First-principles data

We ran HSE06 ΔSCF on r2SCAN geometries on an O atom (neighbours Zn at 1.91 Å (which has 4 O), Zn at 1.97 Å (4 O), In at 2.11 Å (6 O)) in low-density non-crystalline InGaZnO4 (mass density 5.24 g/cm³) (no defects, quench #3) (remark: not checked against measurements; a learned potential made the glass) and found that its O 1s core-level binding energy shift relative to the O average in the defect-free film is -0.81 eV.